Calculated properties

With revPBE, we obtain for InBAl2Sb4 (space group Pmm2) a formation energy of 0.05 eV per atom.
With r2SCAN meta-GGA, we obtain for ZrSn3O8 (space group P2) a formation energy of -2.30 eV per atom.
Calculations on Gd₁₀Os₃Ru₃Zn₄ (space group R3, #146) with PBE+U yield a formation energy of -0.25 eV per atom.
Calculations on Zr₈C₃N₅ (space group C2/m, #12) (ordered C2/m structure with 46% unlike-atom pairs) with DFT (PBEsol) yield a formation energy of -1.60 eV per atom.
Calculations on Al5GaN6 (space group P31m) with DFT-LDA (remark: doubtful: it includes the strain energy of another functional's geometry) yield a formation energy of -1.62 eV per atom.
Calculations on Sr₂HfNbO₆ (space group I4/m, #87) with SevenNet-0 (machine-learned potential) yield a formation energy of -3.07 eV per atom.
Calculations on ordered Cd₀.₄Zn₀.₆Se₀.₄Te₀.₆ (space group Cm, #8) with SevenNet-l3i5 (machine-learned potential) yield a formation energy of -0.54 eV per atom.
With optB88-vdW, we obtain for Cu2ZnSiSe4 (space group I-4) a formation energy of -0.38 eV per atom.
With AM05, we obtain for ordered In₀.₅Al₀.₅P₀.₂₅As₀.₇₅ (space group Pmm2, #25) (remark: doubtful: it includes the strain energy of another functional's geometry) a formation energy of -0.32 eV per atom.
With PBE+D3(BJ), we obtain for InGaAlSb₃ (space group P3m1, #156) (remark: doubtful: it includes the strain energy of another functional's geometry) a formation energy of -0.07 eV per atom.
With RPBE, we obtain for LuTaO₄ (space group Pc, #7) a formation energy of -3.10 eV per atom.
With DFT (PBEsol), we obtain for WRuO₄ (space group P4̄2₁m, #113) a formation energy of -1.67 eV per atom.
Calculations on GeBiSbTe₄ (space group R3m, #160) with DFT-LDA yield a formation energy of -0.13 eV per atom.
Calculations on Mg₄TeO₇ (space group F4̄3m, #216) with MACE-MPA-0 (machine-learned potential) yield a formation energy of -2.16 eV per atom.
Calculations on HfVS4 (space group P-4m2) with DFT (PBE) (remark: doubtful: it includes the strain energy of another functional's geometry) yield a formation energy of -0.83 eV per atom.
Calculations on InSb₃SeTe₅ (space group Cm, #8) with r2SCAN+D3(BJ) (remark: doubtful: it includes the strain energy of another functional's geometry) yield a formation energy of -0.12 eV per atom.
With DFT-LDA, we obtain for alpha-CTa2 (space group P-3m1) (remark: doubtful: it includes the strain energy of another functional's geometry) a formation energy of -0.64 eV per atom. As measured, it has a formation enthalpy of -48.5 kcal/mol (298 K).
With r2SCAN meta-GGA, we obtain for ordered PbZr₀.₅Hf₀.₅O₃ (space group Amm2, #38) (remark: doubtful: it includes the strain energy of another functional's geometry) a formation energy of -2.80 eV per atom.
With PET-OMat-S (machine-learned potential), we obtain for NdFeAgSi₃ (space group P6̄m2, #187) a formation energy of -0.22 eV per atom.
Calculations on SnGe₆Pb (space group P3m1, #156) with DFT (PBEsol) yield a formation energy of 0.15 eV per atom.
Calculations on Au2WS4 (space group Ima2) with rev-vdW-DF2 yield a formation energy of -0.05 eV per atom.
Calculations on HfVO₄ (space group P4̄m2, #115) with r2SCAN meta-GGA yield a formation energy of -3.10 eV per atom.
Calculations on Hf₂CN (space group C2/m, #12) (ordered C2/m structure) with DFT-LDA (remark: doubtful: it includes the strain energy of another functional's geometry) yield a formation energy of -1.64 eV per atom.
Calculations on AlB7N8 (space group Fmm2) with PBE+D3(BJ) yield a formation energy of -1.07 eV per atom.